ordered Hg0.25Zn0.75Se0.5Te0.5 (No. 160) was studied in PBEsol, where its VRH shear modulus G equals 20.42 GPa, its E_Hill equals 54.17 GPa, its elastic stiffness c11 equals 80.87 GPa, its elastic stiffness c12 equals 36.18 GPa, its elastic stiffness c13 equals 34.27 GPa and its elastic stiffness c33 equals 97.45 GPa.